crystal & space group & functional & result \\
\hline
Cu$_2$RbSbBr$_6$ & R$\bar{3}$ & r²SCAN+rVV10 & Sb 5p orbital occupancy per atom 2.1; Br 4p orbital occupancy per atom 5.5; VBM-referenced center of mass of the occupied Br 4p partial DOS -3.17 eV \\
LiNb3Rh4Bi4 & I-42m & r2SCAN & Bi 6p orbital occupancy per atom 3.5; VBM-referenced center of mass of the occupied Bi 6p partial DOS -3.18 eV \\
Sn$_3$ZnPd$_4$Sr$_2$ & P$\bar{4}$m2 & r2SCAN & Pd 4d orbital occupancy per atom 9.4; DOS-weighted average of E − E$_F$ over occupied Pd 4d states -3.22 eV; Zn 3d orbital occupancy per atom 10; DOS-weighted average of E − E$_F$ over occupied Zn 3d states -7.32 eV; Sn 5s orbital occupancy per atom 1.5; DOS-weighted average of E − E$_F$ over occupied Sn 5s states -7.58 eV \\
InPd$_2$Sr$_8$ & C2/m & r2SCAN & Pd 4d orbital occupancy per atom 9.7; DOS-weighted average of E − E$_F$ over occupied Pd 4d states -2.75 eV; In 5s orbital occupancy per atom 1.7; DOS-weighted average of E − E$_F$ over occupied In 5s states -4.97 eV; In 5p orbital occupancy per atom 3.6; DOS-weighted average of E − E$_F$ over occupied In 5p states -0.94 eV \\
CuNi$_4$La & Cmmm & r2SCAN & Cu 3d orbital occupancy per atom 9.7; DOS-weighted average of E − E$_F$ over occupied Cu 3d states -3.07 eV \\
GaCuCOCl$_4$ & P$\bar{1}$ & r²SCAN+rVV10 & Cu 3d orbital occupancy per atom 9.7; VBM-referenced center of mass of the occupied Cu 3d partial DOS -0.87 eV; Ga 4s orbital occupancy per atom 0.9; VBM-referenced center of mass of the occupied Ga 4s partial DOS -8.86 eV; Ga 4p orbital occupancy per atom 0.9; VBM-referenced center of mass of the occupied Ga 4p partial DOS -3.87 eV \\
Ni$_2$MgCa$_2$ & Immm & r2SCAN & Ni 3d orbital occupancy per atom 9.1; DOS-weighted average of E − E$_F$ over occupied Ni 3d states -1.49 eV \\
Ti$_3$Hf$_2$Ge$_4$ & P2$_1$/c & r2SCAN & Ge 4p orbital occupancy per atom 3.1; DOS-weighted average of E − E$_F$ over occupied Ge 4p states -3.24 eV \\
AuBaP & P6$_3$/mmc & r²SCAN+rVV10 & Ba 5p orbital occupancy per atom 6.0; DOS-weighted average of E − E$_F$ over occupied Ba 5p states -13.90 eV; Au 5d orbital occupancy per atom 9.7; DOS-weighted average of E − E$_F$ over occupied Au 5d states -5.24 eV; P 3p orbital occupancy per atom 4.5; DOS-weighted average of E − E$_F$ over occupied P 3p states -3.13 eV \\
SiN2 & Pa-3 & r2SCAN & Si 3p orbital occupancy per atom 1.2; VBM-referenced center of mass of the occupied Si 3p partial DOS -5.22 eV; N 2p orbital occupancy per atom 3.9; VBM-referenced center of mass of the occupied N 2p partial DOS -4.62 eV \\
Ru$_2$Cs$_4$OCl$_{10}$ & Pbca & r²SCAN+rVV10 & Cs 5p orbital occupancy per atom 6.0; VBM-referenced center of mass of the occupied Cs 5p partial DOS -6.84 eV; Ru 4d orbital occupancy per atom 6.3; VBM-referenced center of mass of the occupied Ru 4d partial DOS -2.66 eV; O 2p orbital occupancy per atom 4.5; VBM-referenced center of mass of the occupied O 2p partial DOS -6.09 eV \\
SnGa$_5$La$_{12}$ & Immm & r2SCAN & La 5d orbital occupancy per atom 2.1; DOS-weighted average of E − E$_F$ over occupied La 5d states -1.19 eV; La 4f orbital occupancy per atom 0.1; DOS-weighted average of E − E$_F$ over occupied La 4f states -0.81 eV; Ga 4s orbital occupancy per atom 1.1; DOS-weighted average of E − E$_F$ over occupied Ga 4s states -5.78 eV \\
Ir$_6$Ru$_5$Cr & Cmmm & r2SCAN & Cr 3d orbital occupancy per atom 4.9; DOS-weighted average of E − E$_F$ over occupied Cr 3d states -2.34 eV; Ru 4d orbital occupancy per atom 7.2; DOS-weighted average of E − E$_F$ over occupied Ru 4d states -3.27 eV; Ir 5d orbital occupancy per atom 7.8; DOS-weighted average of E − E$_F$ over occupied Ir 5d states -3.83 eV \\
AlCoFe$_2$C & P4/mmm & r2SCAN & Fe 3d orbital occupancy per atom 6.7; DOS-weighted average of E − E$_F$ over occupied Fe 3d states -2.68 eV; Co 3d orbital occupancy per atom 7.7; DOS-weighted average of E − E$_F$ over occupied Co 3d states -2.55 eV; Al 3p orbital occupancy per atom 2.5; DOS-weighted average of E − E$_F$ over occupied Al 3p states -3.87 eV \\
Cu$_4$PtY & F$\bar{4}$3m & r2SCAN & Y 4d orbital occupancy per atom 2.4; DOS-weighted average of E − E$_F$ over occupied Y 4d states -2.99 eV; Pt 5d orbital occupancy per atom 9.2; DOS-weighted average of E − E$_F$ over occupied Pt 5d states -2.93 eV; Cu 3d orbital occupancy per atom 9.7; DOS-weighted average of E − E$_F$ over occupied Cu 3d states -3.14 eV \\
PuLaH$_2$Cl$_4$ & P$\bar{6}$m2 & r²SCAN+rVV10 & H 1s orbital occupancy per atom 1.1; VBM-referenced center of mass of the occupied H 1s partial DOS -2.99 eV; Cl 3p orbital occupancy per atom 5.3; VBM-referenced center of mass of the occupied Cl 3p partial DOS -3.87 eV \\
GaBa$_3$S$_4$Cl & Pnma & r²SCAN+rVV10 & Ba 5p orbital occupancy per atom 6.0; VBM-referenced center of mass of the occupied Ba 5p partial DOS -11.94 eV; Ga 4s orbital occupancy per atom 0.9; VBM-referenced center of mass of the occupied Ga 4s partial DOS -7.62 eV; Ga 4p orbital occupancy per atom 1.9; S 3p orbital occupancy per atom 5.2 \\
SrV2O6 & Pnma & r2SCAN & V 3d orbital occupancy per atom 2.9; VBM-referenced center of mass of the occupied V 3d partial DOS -2.94 eV; O 2p orbital occupancy per atom 4.8; VBM-referenced center of mass of the occupied O 2p partial DOS -1.94 eV \\
GaSeS & P1 & r²SCAN+rVV10 & Ga 4s orbital occupancy per atom 1.0; VBM-referenced center of mass of the occupied Ga 4s partial DOS -7.86 eV; Ga 4p orbital occupancy per atom 1.7; Se 4p orbital occupancy per atom 4.2; VBM-referenced center of mass of the occupied Se 4p partial DOS -3.19 eV; S 3p orbital occupancy per atom 4.6 \\
C$_{26}$H$_6$F$_{10}$N$_2$ & P$\bar{1}$ & r²SCAN+rVV10 & F 2p orbital occupancy per atom 5.2; VBM-referenced center of mass of the occupied F 2p partial DOS -6.40 eV \\
GaIr$_4$Y$_4$ & C2/m & r2SCAN & Ga 4p orbital occupancy per atom 2.2; DOS-weighted average of E − E$_F$ over occupied Ga 4p states -3.50 eV \\
YOHSe & P2$_1$/m & r2SCAN & Y 4d orbital occupancy per atom 1.5; VBM-referenced center of mass of the occupied Y 4d partial DOS -3.47 eV; O 2p orbital occupancy per atom 5.0; VBM-referenced center of mass of the occupied O 2p partial DOS -5.01 eV; H 1s orbital occupancy per atom 0.3; VBM-referenced center of mass of the occupied H 1s partial DOS -7.47 eV \\
RhTi$_3$ & Immm & r2SCAN & Ti 3d orbital occupancy per atom 2.9; DOS-weighted average of E − E$_F$ over occupied Ti 3d states -1.56 eV; Rh 4d orbital occupancy per atom 8.3; DOS-weighted average of E − E$_F$ over occupied Rh 4d states -3.45 eV \\
In$_3$AgHf$_2$ & P4/mmm & r2SCAN & In 5p orbital occupancy per atom 2.3; DOS-weighted average of E − E$_F$ over occupied In 5p states -3.42 eV \\
GeAsTe$_3$ & P$\bar{3}$1m & r²SCAN+rVV10 & As 4p orbital occupancy per atom 2.9; VBM-referenced center of mass of the occupied As 4p partial DOS -4.12 eV; Te 5s orbital occupancy per atom 1.9; VBM-referenced center of mass of the occupied Te 5s partial DOS -11.20 eV; Te 5p orbital occupancy per atom 4.1; VBM-referenced center of mass of the occupied Te 5p partial DOS -2.77 eV \\
C$_5$H$_5$BBrF$_4$N & C2/c & r²SCAN+rVV10 & C 2p orbital occupancy per atom 2.7; VBM-referenced center of mass of the occupied C 2p partial DOS -4.42 eV; H 1s orbital occupancy per atom 0.6; VBM-referenced center of mass of the occupied H 1s partial DOS -5.67 eV; B 2p orbital occupancy per atom 0.8; VBM-referenced center of mass of the occupied B 2p partial DOS -5.44 eV \\
C$_6$H$_{20}$CuN$_{10}$ & P$\bar{1}$ & r²SCAN+rVV10 & H 1s orbital occupancy per atom 0.6; VBM-referenced center of mass of the occupied H 1s partial DOS -6.25 eV \\
Ba$_3$AsN & C2/m & r²SCAN+rVV10 & N 2p orbital occupancy per atom 4.7; VBM-referenced center of mass of the occupied N 2p partial DOS -1.26 eV \\
Zn$_{10}$YCa & Pmmm & r2SCAN & Y 4d orbital occupancy per atom 2.9; DOS-weighted average of E − E$_F$ over occupied Y 4d states -2.11 eV; Zn 3d orbital occupancy per atom 10; DOS-weighted average of E − E$_F$ over occupied Zn 3d states -7.70 eV \\
SnCu$_4$La$_2$Ge$_3$ & P$\bar{4}$m2 & r2SCAN & Ge 4p orbital occupancy per atom 3.2; DOS-weighted average of E − E$_F$ over occupied Ge 4p states -2.89 eV \\
Al$_2$Cu$_4$MnSc & P4/mmm & r2SCAN & Sc 3d orbital occupancy per atom 2.1; DOS-weighted average of E − E$_F$ over occupied Sc 3d states -2.34 eV; Mn 3d orbital occupancy per atom 5.6; DOS-weighted average of E − E$_F$ over occupied Mn 3d states -3.06 eV; Cu 3d orbital occupancy per atom 9.7; DOS-weighted average of E − E$_F$ over occupied Cu 3d states -3.57 eV \\
K2Ga2Sn & I4/mmm & r2SCAN & Sn 5s orbital occupancy per atom 1.5; DOS-weighted average of E − E$_F$ over occupied Sn 5s states -7.00 eV; Sn 5p orbital occupancy per atom 3.0; DOS-weighted average of E − E$_F$ over occupied Sn 5p states -2.28 eV \\